[r2SCAN+rVV10+SOC] In5ZnCa (P4/mmm), Pb substituting for In (12-fold site), 1-in-20 replacement (remark: doubtful: it includes the strain energy of another functional's geometry): substitution energy E_sub = 0.06 eV
[HSE] CaSrN4 (C2), Lu substituting for Sr, 1-in-4 replacement: substitution energy E_sub = -0.58 eV
[HSE] Al7PAs6 (Cm), Si substituting for P, 1-in-5 replacement: substitution energy E_sub = 2.97 eV
[DFT-LDA] Zr4Hf3CN6 (P1), O substituting for N (site 1 of 6), 1-in-12 replacement (remark: doubtful: it includes the strain energy of another functional's geometry): substitution energy E_sub = -1.07 eV
[GGA-PBEsol] D019 Co3Mo, Y substituting for Mo, 1-in-6 replacement: substitution energy E_sub = 1.16 eV
[r²SCAN] GaCoMnTa (F-43m), Fe substituting for Co, 1-in-8 replacement: substitution energy E_sub = 0.48 eV
[optPBE-vdW] Pd3Tl2Se4 (Fmmm), In substituting for Tl, 1-in-8 replacement: substitution energy E_sub = 0.28 eV
[GGA-PBEsol] PtRh7 (Fm-3m), Pd substituting for Pt, 1-in-4 replacement: substitution energy E_sub = 0.39 eV
[PET-OMAD-S (machine-learned potential)] TaCs2ClBr5 (I4mm), Te substituting for Cl, 1-in-4 replacement: substitution energy E_sub = 1.40 eV
[DFT-LDA] double perovskite TaAlSr2O6, Rb substituting for Sr, 1-in-8 replacement (remark: doubtful: it includes the strain energy of another functional's geometry): substitution energy E_sub = 4.86 eV
[GGA-PBEsol] BiLaTe (Pnma), Zr substituting for La, 1-in-8 replacement: substitution energy E_sub = 2.58 eV
[r2SCAN+D3(BJ)] Pd13W3 (Amm2), Nb substituting for W (next to 11 Pd and 1 W), 1-in-6 replacement: substitution energy E_sub = -1.47 eV
[r²SCAN] NaYP2O7 (P21), Ca substituting for Na, 1 in 4 (remark: doubtful: it includes the strain energy of another functional's geometry): substitution energy E_sub = 1.15 eV
[r2SCAN+rVV10] K2Na2SSe (P4mm), I substituting for S, 1 in 4 (remark: doubtful): substitution energy E_sub = 1.65 eV
[r²SCAN] Sn2GeSi2 (P-1), Pb substituting for Sn (next to 1 Ge, 2 Si and 1 Sn), 1 in 12 (remark: doubtful: it includes the strain energy of another functional's geometry): substitution energy E_sub = 0.44 eV
[r²SCAN] D019 Co3W, Zn substituting for Co, 1-in-18 replacement (remark: doubtful: it includes the strain energy of another functional's geometry): substitution energy E_sub = 0.67 eV
[r2SCAN+rVV10] SnSb2Te4 (R-3m), Pd substituting for Sb, 1-in-8 replacement: substitution energy E_sub = 0.39 eV
[SevenNet-0 (machine-learned potential)] SnCa3F2 (Cmcm), Na substituting for Ca (4-fold site), 1-in-12 replacement: substitution energy E_sub = 0.56 eV
[SevenNet-l3i5 (machine-learned potential)] SrCa3Hf4O12 (Pm), In substituting for Ca (site 2 of 3), 1 in 6: substitution energy E_sub = 4.69 eV
[PET-OMAD-S (machine-learned potential)] rock salt HfN (Fm-3m), Re substituting for Hf, 1-in-16 replacement: substitution energy E_sub = 5.35 eV
[r²SCAN] chalcopyrite InCuTe2, Sb substituting for In, 1-in-8 replacement: substitution energy E_sub = 1.84 eV
[PET-OMat-S (machine-learned potential)] Mo4W2C5Si (P3m1), Sn substituting for Si, 1-in-4 replacement: substitution energy E_sub = 2.01 eV
[r2SCAN+D3(BJ)] V3TaTe8 (P-6m2), Sb substituting for Te (site 4 of 4), 1-in-24 replacement: substitution energy E_sub = 0.84 eV
[HSE] Nb2SrKO6 (Cmmm), C substituting for O (site 1 of 2), 1-in-18 replacement: substitution energy E_sub = 5.93 eV
[PET-MAD-S 1.6 (machine-learned potential)] Ta14AuS2 (R-3), Cl substituting for S, 1 in 4: substitution energy E_sub = 2.40 eV
[r2SCAN-L] AgCa2Si3 (Fmmm), Sn substituting for Si (site 2 of 2), 1-in-12 replacement (remark: doubtful: it includes the strain energy of another functional's geometry): substitution energy E_sub = 0.50 eV
[r²SCAN] Al4NiIr2Ru (P4mm), Ag substituting for Ir (14-fold site), 1-in-8 replacement: substitution energy E_sub = 2.60 eV
[GGA-PBEsol] FeSi-type RuSi, Mo substituting for Si, 1-in-16 replacement: substitution energy E_sub = 2.29 eV
[GGA-PBEsol] NaCrF6 (Fm-3m), Ca substituting for Na, 1 in 4: substitution energy E_sub = -4.85 eV
[r2SCAN+D3(BJ)-ATM] triclinic NbBiO4, Pt substituting for Nb (site 1 of 2), 1-in-4 replacement: substitution energy E_sub = 9.19 eV
[GGA-PBEsol] CaRb2Br4 (C2/m), Te substituting for Br (next to 2 Ca), 1-in-20 replacement: substitution energy E_sub = 3.12 eV
[HSE] Sn2CdMgK4 (P-6m2), Sr substituting for K (next to 4 K, 3 Mg and 4 Sn), 1-in-16 replacement (remark: doubtful): substitution energy E_sub = -0.24 eV